Computed values

With ωB97M-V//r2SCAN+rVV10, we obtain for the reaction Ru(cymene)(chd) → Ru(cymene)* + chd (Ru(cymene)(chd) = (1,3-cyclohexadiene)(p-cymene)ruthenium) on β-Si3N4(0001) with 6.0 × 10¹⁴ cm⁻² OH and 6.0 × 10¹⁴ cm⁻² NH (1.50 nm² cell) (remark: not checked against measurements; the slab has a lower form) a reaction energy including product desorption, relative to the separated reactants of 2.25 eV. Calculations on the reaction Al(CH3)Cl2* → AlCl2* + CH3* on Al/Sc-terminated Al3Sc(111) with rev-vdW-DF2 (remark: this method puts whole depositions too far uphill) yield a reaction energy at infinite separation of the adsorbed species of 0.22 eV. With rev-vdW-DF2, we obtain for the Hf(NH)I2* fragmentation step giving HfI2* + NH* on a HfN(100) slab with an Hf/N mixed termination (remark: this method puts whole depositions too far uphill; the program warned about an electronic state) a reaction energy at infinite separation of the adsorbed species of 1.63 eV. With rev-vdW-DF2, we obtain for the reaction Al(CH3)* + H* → Al* + CH4* on Al/Co-terminated CoAl(110) (remark: this method puts whole depositions too far uphill) a reaction energy at infinite separation of the adsorbed species of 0.99 eV. Calculations on the reaction Ru(dmbd)(CO)3* → Ru(CH3C(CH)C(CH2)CH3)(CO)3* + H* on Ru(10-11) (dmbd: 2,3-dimethylbutadiene) with optB88-vdW//rev-vdW-DF2 (remark: this method puts whole depositions too far uphill) yield a reaction energy at infinite separation of the adsorbed species of -0.48 eV. Calculations on the reaction [C8H18O3P]* + Ru(tmm)(CO)3 → [C8H18O3P]Ru(tmm)(CO)2* + CO (Ru(tmm)(CO)3 = tricarbonyl(trimethylenemethane)ruthenium) at a full inhibitor layer of octylphosphonic acid (bound by OctPO3H2 + OH* → PC8H18O3* + H2O; 0.7 per nm²) on methylated a-SiO2 (SiOCH model) with 2.8 Si-CH3 and 1.4 OH per nm² (1.45 nm² cell) with ωB97M-V//r2SCAN+rVV10 (remark: not checked against measurements; one patch of a glass that a learned potential made; the slab may have a lower form) yield a reaction energy from the separated reactants to the adsorbed products of 0.63 eV. Calculations on *MoO(NH3) → *Mo(NH2)(OH) on β-Mo2N(001) (Mo/N termination) with r2SCAN+rVV10//rev-vdW-DF2 (remark: this method puts whole depositions too far uphill; the program warned about an electronic state) yield a reaction energy at infinite separation of the adsorbed species of -0.53 eV. With ωB97M-V//r2SCAN+rVV10, we obtain for the reaction O-H* + HfCp(NMe2)3 → O-Hf(C5H5)(NMe2)2* + HNMe2 (HfCp(NMe2)3 = (cyclopentadienyl)tris(dimethylamido)hafnium) at a full inhibitor layer of pyrrole (bound by pyrrole + OH* → C4H4N* + H2O; 3.3 per nm²), less one molecule per cell, on amorphous HfO2 with 6.7 OH per nm² (1.19 nm² cell) (remark: not checked against measurements; a spectator ligand has slipped on or left its metal; one patch of a glass that a learned potential made) a reaction energy from the separated reactants to the adsorbed products of -0.51 eV. Calculations on the reaction C2H5* → CH3* + CH2* on Pt(111) with r2SCAN+rVV10//rev-vdW-DF2 (remark: not checked against measurements) yield a reaction energy at infinite separation of the adsorbed species of 0.13 eV. With r2SCAN+rVV10//rev-vdW-DF2, we obtain for the reaction CH3C(O)NCH2* + O* → CH3C(O)NCH* + OH* on Ir(111) (remark: not checked against measurements) a reaction energy at infinite separation of the adsorbed species of 0.43 eV. With r2SCAN+rVV10//rev-vdW-DF2, we obtain for the reaction Cu(cod)* → Cu(cyclo[CH2CH2CHCHCH2CHCHCH])* + H* on Cu(111) (cod: 1,5-cyclooctadiene) (remark: this method puts whole depositions too far uphill) a reaction energy at infinite separation of the adsorbed species of 0.77 eV. With r2SCAN+rVV10//rev-vdW-DF2, we obtain for MoO2I2* + AlH3* → AlH3I* + MoO2I* on Mo(110) (remark: this method puts whole depositions too far uphill; a bond is so stretched that an adsorbate may be little more than its pieces) a reaction energy at infinite separation of the adsorbed species of 0.47 eV. With r2SCAN+rVV10//rev-vdW-DF2, we obtain for Si2H6* + Cl* → SiH3SiH2* + HCl* on W(110) (remark: not checked against measurements; an adsorbate has partly split) a reaction energy at infinite separation of the adsorbed species of 2.28 eV. Calculations on the reaction AlMe2(OiPr) → AlCH3* + CH3* + C3H7O* (in which further bonds part too; AlMe2(OiPr) = isopropoxodimethylaluminium) on bare Co(0001) surface (0.84 nm² cell) with rev-vdW-DF2//r2SCAN+rVV10 (remark: not checked against measurements; other bonds change too) yield a reaction energy from the separated reactants to the adsorbed products of -1.71 eV. With RPBE//r2SCAN+rVV10, we obtain for the reaction SnCl4(g) + H* → SnCl3* + HCl(g) (exchange with a surface group; the two bonds swap partners) at a surface Si atom on H:Si(111) surface (1.15 nm² cell) (remark: not checked against measurements; other bonds change too) an energy of reaction ΔEr (reactants and products both separated) of 0.26 eV, an energy of reaction with all products still adsorbed, relative to the isolated reactants of 0.29 eV and a desorption energy E_des of the gaseous product of -0.04 eV. With rev-vdW-DF2//r2SCAN+rVV10, we obtain for the reaction [C4H10O3Si]H* + MoO2Cl2 → [C4H10O3Si]MoOCl2(OH)* at a full inhibitor layer of butyltrihydroxysilane (bound by Si(nBu)(OH)3 → SiC4H11O3* + ½ H2; 5.6 per nm²) on clean (100) surface of TiN (1.78 nm² cell) (remark: not checked against measurements) a reaction energy from the separated reactants to the adsorbed products of 2.32 eV.